DFT results

## wurtzite GaN [P63mc], Mn on Ga's site next to interstitial Be, charge +2, Cs symmetry, local vibrational mode: the 7th highest of 7, in a phonon gap
DFT-r2SCAN results
remark: its lab check passed, but had no case like this
change in harmonic vibrational frequency upon ¹⁵N labeling of one ¹⁴N located 1.64 Å from the Be of the defect: -7.0 cm-1

## α-Al₂O₃, C_Al–La_Al, charge 0, C1 symmetry, local vibrational mode: the highest of 3
DFT-r2SCAN results
remark: its lab check passed, but had no case like this
harmonic isotope shift ν(¹³C) − ν(¹²C) for substitution of the defect C atom: -34.9 cm-1
change in harmonic vibrational frequency on ¹⁸O labelling of one ¹⁶O lying 1.33 Å from the C of the defect: -13.4 cm-1